HSE06 predicts that V_In near the Al$_{2}$O$_{3}$/In$_{0.5}$Ga$_{0.5}$As(001) interface (As-terminated In$_{0.5}$Ga$_{0.5}$As) (in In$_{0.5}$Ga$_{0.5}$As, 8.4 Å off interface 2, lower face (001) of In$_{0.5}$Ga$_{0.5}$As terminated by As against Al$_{2}$O$_{3}$, bonded to 4 As) (remark: one site in one model; the defect moves or rebonds away from this site) has a net spin moment, q = +3 of 0.00 μB and a R$_{min}$(As-As) across the vacancy (charge +3) of 2.47 angstrom. HSE06 predicts that O-site N near the a-HfO$_{2}$/a-InGaZn$_{4}$O$_{7}$ interface (a-HfO$_{2}$ side, 2.8 Å from interface 2, local coordination 3 Hf + 1 Zn) (remark: one site in one model) has a net spin moment, q = +2 of 1 μB, a shortest bond length of the N atom, to O, charge state +2 of 1.340 angstrom, an IAO-based partial atomic charge on N at total charge +2 of -0.33 e and a Hirshfeld spin moment of the N atom carrying the most spin, charge state +2 of 0.57 μB.